Y2Pd (Pnma)
functional: DFT-r2SCAN
states at the Fermi level: 1.07 per eV per atom

Nb3Ir4Ga (P4/mmm)
functional: DFT-r2SCAN
states at the Fermi level: 0.63 per eV per atom

Au2InAl (P21/m)
functional: DFT-r2SCAN
states at the Fermi level: 0.25 per eV per atom

Sc6C2SeS3 (C2/m)
functional: DFT-r2SCAN
states at the Fermi level: 0.33 per eV per atom

BaPdSnBi (Cmcm)
functional: r2SCAN+rVV10
states at the Fermi level: 0.37 per eV per atom

Nb2PdTe6 (C2/m)
functional: r2SCAN+rVV10
states at the Fermi level: 0.25 per eV per atom

NiCu5 (Amm2)
functional: DFT-r2SCAN
states at the Fermi level: 0.43 per eV per atom

Sc3NiZn8 (R3m)
functional: DFT-r2SCAN
states at the Fermi level: 0.50 per eV per atom